With the learned potential PET-MAD, at its own relaxed structure and not DFT's, we obtain for La3Sc4Al5 (P4/mmm) an equilibrium volume predicted by a machine-learned interatomic potential of 23.20 Å^3/atom, a formation energy from a machine learning potential at its own optimized geometries of -0.372 eV atom⁻¹ and a ML-potential decomposition energy (negative if stable, all structures relaxed with the same potential) of 48 meV atom⁻¹.
Calculations on Zr₄C₃Se (R3̄m) with the learned potential PET-MAD, at its own relaxed structure and not DFT's yield an equilibrium volume predicted by a machine-learned interatomic potential of 14.82 Å^3/atom, a formation energy from a machine learning potential at its own optimized geometries of -1.190 eV atom⁻¹ and a ML-potential decomposition energy (negative if stable, all structures relaxed with the same potential) of 10 meV atom⁻¹.
Calculations on URh4Ir3Si3 (P-6m2) with the learned potential PET-OMATPES, at its own relaxed structure and not DFT's yield an equilibrium volume predicted by a machine-learned interatomic potential of 15.15 Å^3/atom, a formation energy from a machine learning potential at its own optimized geometries of -0.504 eV atom⁻¹ and a ML-potential decomposition energy (negative if stable, all structures relaxed with the same potential) of 301 meV atom⁻¹.
Calculations on HfMnAg₂S₄ (Cm) with the learned potential PET-OMATPES, at its own relaxed structure and not DFT's yield an equilibrium volume predicted by a machine-learned interatomic potential of 20.56 Å^3/atom, a formation energy from a machine learning potential at its own optimized geometries of -0.985 eV atom⁻¹ and a ML-potential decomposition energy (negative if stable, all structures relaxed with the same potential) of 10 meV atom⁻¹.